cubic CdS(110)/cubic CsHgF3(110) was studied in r2SCAN+rVV10 with HSE06 band edges, where its valence-band offset (CdS minus CsHgF3) equals 1.64 eV and its conduction-band offset (CdS minus CsHgF3) equals 1.42 eV.
tetragonal AlInAs2(100) [zincblende (110)]/orthorhombic K2PtS2(011) was studied in r2SCAN+rVV10 with HSE06 band edges, where its valence-band offset (AlInAs2 minus K2PtS2) equals 0.285 eV and its conduction-band offset (AlInAs2 minus K2PtS2) equals -0.722 eV.